Computed values

At the r²SCAN level, an O atom (neighbours Zn at 1.90 Å (which has 4 O), Zn at 2.02 Å (4 O), Zn at 2.04 Å (4 O), In at 2.07 Å (5 O); 2.38 Å from the defect) at an O vacancy (charge +2; the missing O was bonded to 2 In and 2 Zn; nearest metals Zn at 2.3 Å, Zn at 2.4 Å, In at 2.5 Å, In at 2.6 Å and Zn at 2.9 Å) in amorphous indium zinc oxide with an atomic In:Zn ratio of 1:3 (remark: such values missed their lab check; a learned potential made the glass) shows a ¹⁷O C_Q of -2.05 MHz and a quadrupolar asymmetry parameter ηQ of 0.47.
According to HSE06 on r2SCAN geometries, an O atom (bonded to 1 Ga and 3 Zn; 2.53 Å from the defect) at interstitial H (charge -1; as H on metal; nearest metals Zn at 1.7 Å, Ga at 1.7 Å, Zn at 2.7 Å, Zn at 3.0 Å and Zn at 3.1 Å) in amorphous gallium zinc oxide with an atomic Ga:Zn ratio of 1:2 (remark: such values missed their lab check; a learned potential made the glass; usually not the lowest form at this charge) has a ¹⁷O C_Q of 1.97 MHz.
According to r²SCAN, an O atom (bonded to 1 In and 2 Ga; 3.01 Å from the defect) at interstitial H (charge +1; as a hydroxyl; nearest metals Ga at 2.4 Å, Ga at 2.5 Å, In at 2.6 Å, Ga at 2.9 Å and In at 3.3 Å) in amorphous indium gallium oxide with an atomic In:Ga ratio of 1:2 (remark: such values missed their lab check; a learned potential made the glass; includes a lasting rearrangement of the glass) has a ¹⁷O C_Q of 5.07 MHz and a quadrupolar asymmetry parameter ηQ of 0.74.
At the HSE06 on r2SCAN geometries level, an O atom (bonded to 2 Ga and 1 Zn; 2.76 Å from the defect) (the lower in coupling of 2 such) at an O vacancy with one H 3.6 Å away (charge -1; as H on metal; the missing O was bonded to 2 Ga and 1 Zn; the metals nearest to the vacant site are Ga at 1.5 Å, Ga at 1.6 Å, Zn at 2.1 Å, Ga at 3.2 Å and Ga at 3.2 Å) in amorphous gallium zinc oxide with an atomic Ga:Zn ratio of 2:1 (remark: such values missed their lab check; a learned potential made the glass; metals trap two of the electrons; includes a lasting rearrangement of the glass) shows a ¹⁷O C_Q of 5.39 MHz.
According to HSE06 on r2SCAN geometries, an O atom (bonded to 1 In and 2 Ga at 1.85 to 2.32 Å) in a-In–Ga–Zn–O with cation ratio In:Ga:Zn = 1:3:2 (quenched structure 6, no defects) (remark: such values missed their lab check; a learned potential made the glass) has a ¹⁷O C_Q of 5.95 MHz.
According to HSE06 on r2SCAN geometries, an O atom (bonded to 4 Ga; 3.79 Å from the defect) at interstitial H (charge -1; as H on metal; nearest metals Ga at 1.7 Å, Ga at 1.9 Å, Ga at 2.8 Å, Ga at 3.2 Å and Ga at 3.3 Å) in glassy Ga₂O₃ (remark: such values missed their lab check; a learned potential made the glass; usually not the lowest form at this charge) has a ¹⁷O C_Q of -2.33 MHz.
According to r²SCAN, an O atom (bonded to 3 In and 1 Zn at 2.09 to 2.20 Å) in a-In–Ga–Zn–O with cation ratio In:Ga:Zn = 5:1:6 (quenched structure 7, no defects) (remark: such values missed their lab check; a learned potential made the glass) has a ¹⁷O C_Q of -3.07 MHz and a quadrupolar asymmetry parameter ηQ of 0.36.
At the r²SCAN level, an O atom (bonded to 2 Ga and 1 Zn; 3.12 Å from the defect) at an O vacancy holding one H (charge +1; as H on metal; the missing O was bonded to 2 Ga and 1 Zn; nearest metals Ga at 1.8 Å, Zn at 2.0 Å, Ga at 3.1 Å, Ga at 3.5 Å and Zn at 3.6 Å) in amorphous gallium zinc oxide with an atomic Ga:Zn ratio of 1:1 (remark: such values missed their lab check; a learned potential made the glass) shows a ¹⁷O C_Q of 6.51 MHz and a quadrupolar asymmetry parameter ηQ of 0.24.
At the HSE06 on r2SCAN geometries level, an O atom (bonded to 2 In and 1 Ga; to 2 In and 2 Ga without the defect; 1.67 Å from the defect) at interstitial H (charge -1; as a hydroxyl; nearest metals Ga at 2.4 Å, In at 2.5 Å, In at 2.6 Å, In at 2.6 Å and In at 2.9 Å) in amorphous In-Ga oxide (In:Ga = 2:1) (remark: such values missed their lab check; a learned potential made the glass; it may ionize in a larger cell; metals trap two of the electrons, and in HSE06 such forms are almost never as stable as charge +1) shows a ¹⁷O C_Q of 3.37 MHz.
At the r²SCAN level, an O atom (bonded to 1 In and 3 Zn at 1.91 to 2.10 Å) in a-In–Ga–Zn–O with cation ratio In:Ga:Zn = 1:1:4 (quenched structure 6, no defects) (remark: such values missed their lab check; a learned potential made the glass) shows a ¹⁷O C_Q of 3.54 MHz and a quadrupolar asymmetry parameter ηQ of 0.51.
According to LAK on r2SCAN geometries, an O atom (bonded to 1 Ga and 3 Zn; 3.96 Å from the defect) at interstitial H (charge -1; as H on metal; nearest metals Zn at 1.6 Å, Zn at 1.9 Å, Ga at 2.5 Å, Zn at 2.6 Å and Ga at 3.0 Å) in a-In–Ga–Zn–O with cation ratio In:Ga:Zn = 1:1:2 (remark: such values missed their lab check; a learned potential made the glass; usually not the lowest form at this charge) has a ¹⁷O C_Q of 2.06 MHz.
At the r²SCAN level, an O atom (bonded to 4 In at 2.20 to 2.33 Å) in amorphous indium zinc oxide with an atomic In:Zn ratio of 2:1 (quenched structure 6, no defects) (remark: such values missed their lab check; a learned potential made the glass) shows a ¹⁷O C_Q of 1.74 MHz and a quadrupolar asymmetry parameter ηQ of 0.34.
At the LAK on r2SCAN geometries level, an O atom (bonded to 2 In and 2 Zn; 3.46 Å from the defect) at an O vacancy (charge +2; the missing O was bonded to 2 In and 1 Ga; nearest metals In at 1.4 Å, In at 2.5 Å, Zn at 2.9 Å, Ga at 3.0 Å and Zn at 3.3 Å) in a-In–Ga–Zn–O with cation ratio In:Ga:Zn = 5:1:3 (remark: such values missed their lab check; a learned potential made the glass; includes a lasting rearrangement of the glass) shows a ¹⁷O C_Q of -2.54 MHz.
At the r²SCAN level, an O atom (bonded to 1 In and 3 Zn; 3.54 Å from the defect) at interstitial H (charge +1; as a hydroxyl; nearest metals Zn at 2.2 Å, Zn at 2.4 Å, Zn at 2.6 Å, Zn at 2.7 Å and In at 2.8 Å) in amorphous In-Zn oxide (In:Zn = 1:5) (remark: such values missed their lab check; a learned potential made the glass) shows a ¹⁷O C_Q of -2.94 MHz and a quadrupolar asymmetry parameter ηQ of 0.14.
According to HSE06 on r2SCAN geometries, an O atom (bonded to 3 In and 1 Ga at 2.05 to 2.28 Å) in a-In–Ga–Zn–O with cation ratio In:Ga:Zn = 3:1:1 (quenched structure 7, no defects) (remark: such values missed their lab check; a learned potential made the glass) has a ¹⁷O C_Q of -2.08 MHz.
According to LAK on r2SCAN geometries, an O atom (bonded to 4 In; 3.20 Å from the defect) at an O vacancy holding two H (charge 0; as two H on metals; the missing O was bonded to 2 In and 1 Ga; nearest metals In at 1.8 Å, In at 2.1 Å, Ga at 2.9 Å, In at 3.2 Å and In at 3.5 Å) in a-In–Ga–Zn–O with cation ratio In:Ga:Zn = 10:1:1 (remark: such values missed their lab check; a learned potential made the glass) has a ¹⁷O C_Q of -0.88 MHz.